Computed values

LiEuH3 in Pm-3m, cubic by r²SCAN → ε′(633 nm) 4.8, dielectric loss factor ε″ at 633 nm wavelength 2.6
Mn2Co6C in Fm-3m, cubic by r²SCAN → ε′(633 nm) 5.5, dielectric loss factor ε″ at 633 nm wavelength 20
ZrPo in P6_3/mmc, hexagonal by r²SCAN → ε′(633 nm) 1.7, dielectric loss factor ε″ at 633 nm wavelength 20
Sr3Ti2NbO9 in P-3m1, trigonal by r²SCAN+U → ε′(633 nm) 2.6, dielectric loss factor ε″ at 633 nm wavelength 0.13
BaZnSb2 in Pnma, orthorhombic by r²SCAN+rVV10 → ε′(633 nm) 7.7, dielectric loss factor ε″ at 633 nm wavelength 12
NbFeNiAl in F-43m, cubic by r²SCAN → ε′(633 nm) 9.9, dielectric loss factor ε″ at 633 nm wavelength 25
Zr3ZnAl2 in P4/mmm, tetragonal by r²SCAN → ε′(633 nm) 0.39, dielectric loss factor ε″ at 633 nm wavelength 17
PtAu2Sn2Sb2 in C2/m, monoclinic by r²SCAN → ε′(633 nm) -11, dielectric loss factor ε″ at 633 nm wavelength 25
ThB2C in R-3m, rhombohedral by r²SCAN → ε′(633 nm) 7.5, dielectric loss factor ε″ at 633 nm wavelength 18
Ho6Ni2Ga in Immm, orthorhombic by r²SCAN → ε′(633 nm) -3.9, dielectric loss factor ε″ at 633 nm wavelength 21
Ta6Rh5Ir in Immm by r²SCAN → ε′(633 nm) 9.6, dielectric loss factor ε″ at 633 nm wavelength 22
TiCuGe in Pnma, orthorhombic by r²SCAN → ε′(633 nm) 4.0, dielectric loss factor ε″ at 633 nm wavelength 19
YAg4Au in F-43m by r²SCAN → ε′(633 nm) -4.2, dielectric loss factor ε″ at 633 nm wavelength 16
Hf4InGe7 in I-4m2, tetragonal by r²SCAN → ε′(633 nm) 7.9, dielectric loss factor ε″ at 633 nm wavelength 30
ScMg2SnC in P4/mmm, tetragonal by r²SCAN → ε′(633 nm) -2.6, dielectric loss factor ε″ at 633 nm wavelength 9.9
YRu3Si2 in P6/mmm by r²SCAN → ε′(633 nm) -5.7, dielectric loss factor ε″ at 633 nm wavelength 10
LaNiPN in P4/nmm, tetragonal by r²SCAN → ε′(633 nm) 6.6, dielectric loss factor ε″ at 633 nm wavelength 5.1
MnFeZnGa in I-4m2, tetragonal by r²SCAN → ε′(633 nm) -0.84, dielectric loss factor ε″ at 633 nm wavelength 16
Nb3Mo2Au in P4/mmm by r²SCAN → ε′(633 nm) -6.1, dielectric loss factor ε″ at 633 nm wavelength 34
Zr2PdCu3In2 in P-4m2, tetragonal by r²SCAN → ε′(633 nm) 1.0, dielectric loss factor ε″ at 633 nm wavelength 15
CaCuSn in P-6m2, hexagonal by r²SCAN → ε′(633 nm) 8.9, dielectric loss factor ε″ at 633 nm wavelength 25
RbAg2(CO3)2 in P-1, triclinic by r²SCAN → ε′(633 nm) 2.2, dielectric loss factor ε″ at 633 nm wavelength 0.86
Y4PdAg3 in P4/mmm, tetragonal by r²SCAN → ε′(633 nm) -3.9, dielectric loss factor ε″ at 633 nm wavelength 5.8
AgAu4Ga2 in C2/m, monoclinic by r²SCAN → ε′(633 nm) -14, dielectric loss factor ε″ at 633 nm wavelength 22
Ti2Nb2GaC3 in P6_3/mmc, hexagonal by r²SCAN → ε′(633 nm) 0.49, dielectric loss factor ε″ at 633 nm wavelength 30
LaRuAl4Ge2 in P4/mmm, tetragonal by r²SCAN → ε′(633 nm) 1.3, dielectric loss factor ε″ at 633 nm wavelength 24
Sc2HfTi3N6 in C2/m by r²SCAN → ε′(633 nm) -5.0, dielectric loss factor ε″ at 633 nm wavelength 3.1
SrZn3 in Pmmn, orthorhombic by r²SCAN → ε′(633 nm) -10, dielectric loss factor ε″ at 633 nm wavelength 12
Mg2NiAg in P4/mmm, tetragonal by r²SCAN → ε′(633 nm) -6.5, dielectric loss factor ε″ at 633 nm wavelength 12
CrMnCuAu in I-4m2, tetragonal by r²SCAN → ε′(633 nm) 2.6, dielectric loss factor ε″ at 633 nm wavelength 20
MgRhCuAg in F-43m, cubic by r²SCAN → ε′(633 nm) -7.5, dielectric loss factor ε″ at 633 nm wavelength 16
YIr2In7 in I4/mmm, tetragonal by r²SCAN → ε′(633 nm) -1.3, dielectric loss factor ε″ at 633 nm wavelength 20